With HSE06, we obtain for the (0001) surface plane of Al2ScSi2 [P-3m1] (film thickness 6.2 Å) a calculated band-gap energy of 0.0 eV.

With r2SCAN, we obtain for the (110) surface plane of Cr4Mo3 [I4/mmm] (film thickness 4.2 Å) a surface energy per unit area of 3.0 J/m^2.

Calculations on a neutral Sr monovacancy (VSr) in Y3MgSr3S8 [R-3m] (30-atom supercell, referenced to the pure elements) with HSE06 (remark: doubtful: it includes the strain energy of another functional's geometry) yield a ΔEf of 1.9 eV.

Calculations on the (001) surface plane of CuPt [I41/amd] (film thickness 20.9 Å) with r2SCAN+SOC yield an electronic density of states near the Fermi level (within about 0.2 eV) of 0.838 states/eV per atom.

Calculations on SrAg4 [I4/mmm] with optB86b-vdW yield an electronic density of states near the Fermi level (within about 0.4 eV) of 0.354 states/eV per atom.

Calculations on the (110) surface plane of Au5Hf3 [P4/mmm] (film thickness 12.4 Å) with r2SCAN yield a mean nearest-neighbor separation of 2.825 angstrom, a separation of the film's two opposite outermost atomic planes of 10.15 angstrom and a separation of the closest pair of atoms of 2.753 angstrom.

Calculations on Cr2Ti2C3N [R-3m] with SevenNet-l3i5 (machine-learned potential) yield a Hill shear modulus of 105.0 GPa, a Young's modulus (Voigt–Reuss–Hill average) of 278.3 GPa, an elastic modulus C11 of 435.5 GPa, an elastic modulus C12 of 229.1 GPa, an elastic modulus C13 of 195.4 GPa and an elastic modulus C33 of 324.7 GPa.

With MACE-MPA-0 (machine-learned potential), we obtain for L12 AgCu3 [Pm-3m] (remark: without LO-TO splitting) a highest phonon wavenumber at q = 0 (without LO–TO splitting) of 207 1/cm.